Calculated properties

- TbCo2In [Pmma], (100) surface, ending in TbCoIn over Co: r²SCAN work function 3.69 eV
- SnZnAg$_{2}$Te$_{2}$S$_{2}$(001) surface [Fmm2], top layer 2 Te, then Sn: r²SCAN+rVV10 work function 4.75 eV
- Pt$_{2}$ZrMg(100) surface [Fm$\bar{3}$m], top layer MgZr, then 2 Pt: r²SCAN work function 3.92 eV
- GdAl2 [Fd-3m], (110) surface, ending in Al over GdAl: r²SCAN work function 4.35 eV